Computed values

Au2WS4 (I-42m) / rev-vdW-DF2 / calculated lowest direct band-gap energy E$_{dir}$: 1.214 eV
Ag$_6$SbPS$_6$ (R3, No. 146) / rSCAN / ΔE$_f$: -0.2 eV/atom
PbHgCu$_2$Se$_2$Te$_2$ (C2, No. 5) / hybrid DFT (HSE06) / calculated E$_g$: 0.0 eV
SnPbO$_3$ (R$\bar{3}$, No. 148), +1.5% [1$\bar{1}$00] uniaxial strain / SevenNet-l3i5 (machine-learned potential) / E(ε) − E(0): 1.184 meV/atom / uniaxial normal stress (compression negative): 1.463 GPa